Calculated properties

## Si(111) covered by 1 ML H (one per top Si atom), etch step (*Si)GeBr3 + H(g) → *Si• + GeHBr3(g) (H• breaking the last Ge-Si back bond, from the Ge side), 1.15 nm² slab cell
HSE06-D3(BJ)//r2SCAN+rVV10 with a ωB97M-V cluster correction results
remark: r2SCAN+rVV10 missed its lab check on barriers; its electronic state is in doubt; semilocal DFT tends to lower or remove radicals' barriers; the saddle covers only a later part of the step; the saddle covers only part of the step
energy barrier of the back reaction from the adsorbed products: 0.95 eV

## amorphous SiO2 with 4.1 F per nm², etch step (*O)SiF3 + ClF3(g) → *OClF2 + SiF4(g) (ClF3 breaking the last Si-O back bond; once the site has reacted with 1 HF), at the Si that starts bonded to F at 1.56, F at 1.57, F at 1.57 and O at 1.61 Å, whose 1.61 Å bond breaks, 1.45 nm² cell
HSE06-D3(BJ)//r2SCAN+rVV10 with a ωB97M-V cluster correction results
remark: r2SCAN+rVV10 missed its lab check on barriers; a lower path may exist; one patch of a glass that a learned potential made; one site of one small amorphous model; other bonds change too; the surface is metastable, as it has a lower form
energy barrier for the back reaction from the adsorbed product complex: 0.69 eV